DFT results

hexagonal IrNi₅ in P6̄2m was studied in GGA-PBEsol, where its DOS near E_F (about ±0.2 eV) equals 1.608 states/eV per atom, its spin polarisation in the vicinity of the Fermi level equals -52.80 % and its largest atomic spin magnetic moment equals 0.694 μ_B.